Simulation summary

- Mo at the Σ7 (21-30)[0001] symmetric tilt grain boundary in hcp Ru, one solute atom per 0.61 nm²: RPBE (remark: the same calculation in r2SCAN missed its lab check) segregation energy from a substitutional site in bulk Ru (negative if bound) (most stable site) -0.36 eV